Q: What does PBEsol give for O-site C (C_O) in baddeleyite-type HfO2 (O_3c site, charge state q = -2)?
A: The distance between C and its nearest Hf neighbour is 2.02 Å, the C–Hf stretching force constant for the nearest Hf atom is 15.2 eV/Å², the C–Hf distance to the 2nd nearest Hf atom is 2.03 Å, the bond-stretching force constant between carbon and its 2nd closest hafnium atom is 13.3 eV/Å², the C–Hf distance (3rd nearest Hf atom) is 2.09 Å and the C–Hf stretching force constant for the 3rd nearest Hf atom is 9.1 eV/Å².